Calculated properties

At the r2SCAN level, rhombohedral Y2Cu3Zn14 (space group R-3m, rhombohedral) shows an E_f of -0.30 eV atom⁻¹.
At the r2SCAN level, Cs3GaSb2 (space group Immm) shows an E_f of -0.58 eV atom⁻¹.
According to r2SCAN, Zn2SnSiP4 (space group I-4) has an E_f of -0.33 eV atom⁻¹.
At the r2SCAN+rVV10 level, ThRhPd2 (space group P4/mmm) shows an E_f of -0.91 eV atom⁻¹.
At the r2SCAN level, Li2BeCl4 (space group Pnma) shows an E_f of -1.90 eV atom⁻¹. Experiment gives Li2BeCl4 (phase not stated) a formation enthalpy of -1320 kJ/mol (298 K).
According to r2SCAN+U, orthorhombic InVO4 (indium vanadate) (space group Cmcm, orthorhombic) has an E_f of -2.21 eV atom⁻¹.
According to r2SCAN, Sc2SiBSe (space group P63/mmc) has an E_f of -1.15 eV atom⁻¹.
According to r2SCAN, tetragonal W2Re2Al3 (space group I4/mmm, tetragonal) has an E_f of -0.22 eV atom⁻¹.
According to r2SCANh, tetragonal SrCaHgGe (space group P4/nmm, tetragonal) has an E_f of -0.65 eV atom⁻¹.
According to r2SCAN, orthorhombic TbB3O6 (terbium metaborate) (space group Ibam, orthorhombic) has an E_f of -2.98 eV atom⁻¹.
According to r2SCANh, monoclinic BiTaO4 (bismuth tantalate) (space group C2/c, monoclinic) has an E_f of -2.37 eV atom⁻¹.
At the r2SCAN level, cubic Y3MgN (space group Pm-3m, cubic) shows an E_f of -0.83 eV atom⁻¹.
According to HSE06, monoclinic BN (boron nitride) (space group Pm, monoclinic) (nonmagnetic calculation) has an E_f of -1.22 eV atom⁻¹. Experiment gives BN (phase not stated) a formation enthalpy of -60.1 kcal/mol (298 K, mean of calorimetric and equilibrium measurements).
According to PBEsol, TiRuSi (space group P-62m) has an E_f of -0.88 eV atom⁻¹.
At the r2SCAN0 level, trigonal SrPrIO6 (space group P-31c, trigonal) shows an E_f of -1.97 eV atom⁻¹.
At the r2SCAN+U level, orthorhombic Bi8Ni8O23 (space group Pmc2_1, orthorhombic) shows an E_f of -1.22 eV atom⁻¹.
According to r2SCANh, Li2Ge2Te3 (space group Cm) has an E_f of -0.47 eV atom⁻¹.
According to r2SCAN, hexagonal ScZr2N3 (space group P6_3mc, hexagonal) has an E_f of -2.05 eV atom⁻¹.
According to r2SCAN+U, monoclinic MnPtO4 (space group P2/m, monoclinic) has an E_f of -1.26 eV atom⁻¹.
At the r2SCAN level, AcAs (space group Fm-3m) shows an E_f of -1.78 eV atom⁻¹.
According to HSE06, rhombohedral NaBiO3 (sodium bismuthate) (space group R3c, rhombohedral) has an E_f of -1.04 eV atom⁻¹.
According to HSE06, orthorhombic CaNbO3 has an E_f of -2.87 eV atom⁻¹.
At the r2SCAN level, tetragonal Pd5HgS (space group P4/mmm, tetragonal) shows an E_f of -0.24 eV atom⁻¹.
According to r2SCAN, cubic MgHf3N4 (space group Pm-3m, cubic) has an E_f of -1.86 eV atom⁻¹.
At the r2SCAN level, trigonal Hf6Te2S (space group P-3m1, trigonal) shows an E_f of -0.70 eV atom⁻¹.
According to r2SCAN, cubic Os2HfSi (space group Fm-3m, cubic) has an E_f of -0.52 eV atom⁻¹.
According to r2SCAN, tetragonal Lu5Y5Pt8Cu2Sn2Sb8 (space group I-4, tetragonal) has an E_f of -1.20 eV atom⁻¹.
At the r2SCAN level, calcite-type InBO3 (space group R-3c) shows an E_f of -2.29 eV atom⁻¹.
According to r2SCAN+rVV10, cubic Cs2RuOs(CN)6 (space group Fm-3m, cubic) has an E_f of -0.26 eV atom⁻¹.
At the r2SCAN+rVV10 level, monoclinic CuAsTeSe (space group P2_1/m, monoclinic) shows an E_f of -0.05 eV atom⁻¹.
According to r2SCAN+rVV10, trigonal ordered W0.75Mo0.25BSe2.75S0.25 (space group P-3m1, trigonal) has an E_f of -0.49 eV atom⁻¹.
According to r2SCAN+rVV10, tetragonal HfGaSb (space group P4/nmm, tetragonal) has an E_f of -0.40 eV atom⁻¹.